Computed values

| formula | space group | method | remark | net magnetization [μB/atom] |
|---|---|---|---|---|
| YBO3 | R-3c, rhombohedral | r²SCANh | - | 0.0 |
| Ba4Al4Si3As | P-6m2, hexagonal | r²SCAN+rVV10 | - | 0.0 |
| Co2Ga2GeO8 | C2/m, monoclinic | r²SCAN+U | - | 0.0 |
| BeTi3B6O16 | R3m, rhombohedral | r²SCAN+U | - | 0.0 |
| Ba3P | C2/m, monoclinic | r²SCAN+rVV10 | the magnetic order is undecided | 0.3 |
| NaN3 | C2/m, monoclinic | r²SCAN+rVV10 | - | 0.0 |
| CuAuAl2Te4 | I-4, tetragonal | HSE06+D3 | - | 0.0 |
| ScIn3Ga6O12N2 | P3m1, trigonal | r2SCAN | - | 0.0 |
| Y2Cu12MgO16 | Fm-3, cubic | r²SCAN+U | - | 0.0 |
| Sb4Se5S | P21/m, monoclinic | r²SCAN+rVV10 | - | 0.0 |
| As2S3 | P-3m1, trigonal | r²SCAN+rVV10 | - | 0.0 |
| CoNiBe3 | I4mm, tetragonal | r2SCAN | - | 0.0 |
| SrOs4B4 | P42/n, tetragonal | r2SCAN | - | 0.0 |
| Zn2Ga3 | I4/mmm | vdW-DF-cx | - | 0.0 |
| Ag2AuGe5P6 | I-42m, tetragonal | r²SCAN+rVV10 | - | 0.0 |
| PdAgAu | I41/amd, tetragonal | r2SCAN | - | 0.0 |
| Zr2RhIrGeTe | Pmm2, orthorhombic | r2SCAN | - | 0.0 |
| KCuS | Pnma | r²SCAN+rVV10 | - | 0.0 |
| TiGeVO6 | Pna21, orthorhombic | r²SCAN+U | the magnetic order is undecided | 0.1 |
| ZnAlAsSe | P3m1, trigonal | r²SCAN+rVV10 | - | 0.0 |
| InGeTaO6 | P312, trigonal | r2SCAN | - | 0.0 |
| Li2S | P63/mmc, hexagonal | HSE06+D3 | - | 0.0 |
| SrTiPd2Bi2 | R3m, rhombohedral | r2SCAN | - | 0.0 |
| Ba2AgCd2V3O12 | I41/acd | r2SCAN | - | 0.0 |